## Ti at the Σ17 (530)[001] symmetric tilt grain boundary in bcc Mo, substituting for Mo, 3.46 solute atoms per nm²
LAK + Landauer transport results
remark: the same calculation in r2SCAN missed its lab check on pure metals' clean boundaries; the solute hardly binds there; the solute's site lies off the boundary plane; may not be converged
ΔγGB (specific resistance change from the clean GB): 0.196 fΩ m²
resistance-area product: 1.13 fΩ m²
average reflection probability R: 56.7 %
G/A (Landauer): 0.5007 ×10¹⁵ S/m²

## Ti at the Σ9 (114)[11̄0] symmetric tilt grain boundary in bcc W, taking the place of tungsten atoms, 4.69 solute atoms per square nanometre
r2SCAN + Landauer transport results
remark: this method missed its lab check on pure metals' clean boundaries; may not be converged
ΔγGB (specific resistance change from the clean GB): 0.020 fΩ m²
resistance-area product: 1.34 fΩ m²
average reflection probability R: 53.9 %
G/A (Landauer): 0.4009 ×10¹⁵ S/m²

## phosphorus incorporated on the aluminum sublattice at the Σ5 (210) symmetric tilt grain boundary about [001] in CsCl-type NiAl, solute coverage 5.45 atoms/nm²
PBEsol + Landauer transport results
remark: the same calculation in r2SCAN missed its lab check on pure metals' clean boundaries; may not be converged
ΔγGB (specific resistance change from the clean GB): 0.144 fΩ m²
resistance-area product: 0.927 fΩ m²
average reflection probability R: 48.7 %
G/A (Landauer): 0.5247 ×10¹⁵ S/m²

## carbon substituted for silicon at the (111) twin boundary in MnP-structured NiSi, solute coverage 0.88 atoms/nm²
PBEsol + Landauer transport results
remark: the same calculation in r2SCAN missed its lab check on pure metals' clean boundaries; may not be converged
ΔγGB (specific resistance change from the clean GB): 0.070 fΩ m²
resistance-area product: 1.54 fΩ m²
average reflection probability R: 48.8 %
G/A (Landauer): 0.3179 ×10¹⁵ S/m²